First-principles data

With r²SCAN+rVV10, we obtain for triclinic TiLi2GeO5 (P1) a density of 3.19 g/cm^3, a decomposition energy (negative if stable) of 165 meV per atom and a cohesion energy of 5.36 eV atom⁻¹.
With DFT-r2SCAN, we obtain for tetragonal Cu2Sr3O6 (I4/mmm) a density of 5.50 g/cm^3, a decomposition energy (negative if stable) of 62 meV per atom, a cohesion energy of 4.73 eV atom⁻¹ and a DOS(EF) of 0.17 per eV per atom.
Calculations on orthorhombic PdRb2C2 (Pbcn) with r²SCAN+rVV10 yield a decomposition energy (negative if stable) of 13 meV per atom.
Calculations on rhombohedral Mo2InCsO8 (R-3) (temperature: 300) with DFT-r2SCAN yield a lattice contribution to the thermal conductivity at 300 K, maximized over direction (Boltzmann equation, r2SCAN functional) of 1.38 W/mK, a κ_lat along the lowest-conductivity axis (T = 300 K, BTE, r²SCAN) of 0.53 W/mK, a κL anisotropy (max/min) at 300 K from the r²SCAN phonon BTE of 2.63, a direction-averaged phonon thermal conductivity of the isotopically pure crystal at 300 K from the Boltzmann transport equation with r2SCAN of 1.10 W/mK, a mean ratio of phonon line width to phonon frequency at 300 K (DFT-BTE, r2SCAN) of 5.3 % and an off-diagonal share of the lattice thermal conductivity at 300 K from r2SCAN Boltzmann transport of 24 %.
Calculations on Cd(NO3)Br (Pna21) with r²SCAN+rVV10 yield a theoretical lowest direct bandgap of 3.68 eV.
With at 0 K, r²SCAN, we obtain for tetragonal ScSr2HO3 (I4mm) a largest linear electro-optic coefficient at constant strain of 7.33 pm/V, a maximum clamped n³r/ε (ε along the applied field) of 2.01 pm/V and a clamped (n³r)_max of 53.5 pm/V.
Calculations on monoclinic RhScPr2O6 (P21/c) with DFT-PBEsol yield a density of 7.02 g/cm^3.
Calculations on TcSiP (C2/m) with PBEsol, at 300 K with vibrations yield an atomic volume at 300 K with phonon contributions (PBEsol) of 13.91 Å3/atom.
Calculations on monoclinic Hg2BOF3 (Pm) with r²SCAN+rVV10 yield a density of 6.74 g/cm^3 and a cohesion energy of 3.89 eV atom⁻¹.
Calculations on hexagonal GaZnLi (P-6m2) (wavelength: 300, thickness: 10) with DFT-PBEsol yield a lowest plasma energy Ep over electric-field directions of 6.25 eV, a reflectance (300 nm) of 81 %, a plasmonic figure of merit −ε′/ε″ at 300 nm of 2.40, a lightness L* of 86, a colour coordinate a* of 1 and a yellowness (b*) of -5.
With DFT (LDA), we obtain for cubic SnPdNb6 (Pm-3) a density of 9.48 g/cm^3 and a DOS(EF) of 1.49 per eV per atom.
With DFT-r2SCAN, we obtain for tetragonal ZrCs2SCl4 (P4/mmm) a clamped-ion dielectric permittivity ε(∞) of 3.22, a lowest optical phonon frequency of -52 cm-1, a maximum phonon frequency ω_max at Γ (with NAC) of 405 cm-1, a largest principal refractive index of 2.07 and a max. principal BEC of Zr of 9.67 e.
With PBEsol, for the best-conducting or the mean polarisation, we obtain for cubic Al2PtLi (Fm-3m) (wavelength: 800, thickness: 10) an energy of the lowest-lying plasmon mode for the most conducting or the mean polarization of 2.09 eV.
With the Bethe-Salpeter equation (on r²SCAN's bands), we obtain for Sr2AtBrF2 (P4mm) a BSE binding energy of the lowest singlet exciton of 0.393 eV, an energy of the first bright exciton relative to the lowest singlet exciton of 0.000 meV, a total oscillator strength of the lowest bright exciton of 1.82 per nm³ and an oscillator strength of the first bright exciton along its strongest polarization direction of 2.7 per nm³.
Calculations on monoclinic TaHg4Cl6 (Pm) (wavelength: 633, thickness: 10) with r²SCAN+rVV10 yield a colour coordinate a* of 9, a yellowness (b*) of 14, a C* of 16, a solar absorption efficiency of a flat surface of 59 %, a visible light transmittance of a film 10 nm thick of 74 % and an energy width of the hyperbolic regime of 1.90 eV.
Calculations on hexagonal SrNa2P6 (P6/mmm) with DFT-r2SCAN yield a magnetization M of 0.00 μ_B/atom.
With anisotropic Eliashberg theory in PBEsol, we obtain for Rb4RaSrAg2 (R3m) a superconducting critical temperature Tc (anisotropic Migdal–Eliashberg) of 0.0 K.
Calculations on trigonal BiMgSrH (P3m1) (temperature: 600, doping: 20) with a constant relaxation time in r²SCAN with spin-orbit coupling yield a constant-relaxation-time thermoelectric power for 10²⁰ electrons/cm³ at 600 K of -213 uV/K and a constant-relaxation-time thermoelectric power for 10²⁰ holes/cm³ at 600 K of 191 uV/K.
Calculations on trigonal Bi2Mn2Mg (P-3m1) with r²SCAN+rVV10 yield a magnetization M of 0.00 μ_B/atom.
With DFT-r2SCAN, we obtain for orthorhombic InTl2PtPd2 (Cmmm) a density of 12.10 g/cm^3, a decomposition energy (negative if stable) of 44 meV per atom, a cohesion energy of 3.73 eV atom⁻¹ and a DOS(EF) of 0.37 per eV per atom.
With DFT-r2SCAN, we obtain for tetragonal AgLi2H2 (I4/mmm) a magnetization M of 0.00 μ_B/atom.
With DFT-r2SCAN, we obtain for monoclinic nitrate of soda (NaNO3) (Cc) a decomposition energy (negative if stable) of 28 meV per atom.
Calculations on InGeBr3 (R-3) with the Bethe-Salpeter equation (on r²SCAN's bands) yield a BSE binding energy of the lowest singlet exciton of 0.518 eV, an energy of the first bright exciton relative to the lowest singlet exciton of 0.000 meV, a total oscillator strength of the lowest bright exciton of 3.78 per nm³, an oscillator strength of the first bright exciton along its strongest polarization direction of 11.3 per nm³ and an energy of the lowest singlet exciton relative to the lowest triplet of 514.7 meV.
With DFT-r2SCAN, we obtain for tetragonal Au2MgP4 (I41/a) a theoretical E_gap of 0.66 eV.
Calculations on YbZrO3 (R3c) with DFT-r2SCAN yield an E_f of -3.56 eV atom⁻¹.
With DFT-r2SCAN, we obtain for tetragonal PdSr2C3 (P4/mmm) a magnetization M of 0.00 μ_B/atom.
With DFT-r2SCAN, we obtain for cubic lanthanum(III) hydride (LaH3) (Fm-3m) a magnetization M of 0.00 μ_B/atom.
With DFT-HSE06, we obtain for RbNH2SO3 (Cm) a theoretical E_gap of 6.63 eV.
Calculations on monoclinic SnPbOF2 (C2/m) with DFT-HSE06 yield a theoretical lowest direct bandgap of 3.05 eV.
When Ga2S3 (γ, F-43m) is measured, the static permittivity is 7.5 (298 K, infrared reflectivity). Calculations on orthorhombic gallium sesquisulfide (Ga2S3) (Pmmn) with r²SCAN+rVV10 yield a static dielectric constant ε0 of 8.5.
Measurements on AgYSe2 (orthorhombic, AgErSe2 type, P212121) find a density of 5.79 g/cm³ (X-ray density). With DFT-HSE06, we obtain for trigonal AgYSe2 (P3m1) a theoretical lowest direct bandgap of 2.65 eV, a density of 5.54 g/cm^3 and a decomposition energy (negative if stable) of 6 meV per atom.
With r²SCAN+rVV10, we obtain for tetragonal Rh2RbP2 (P4/nmm) a volume of 20.8 Å3/atom.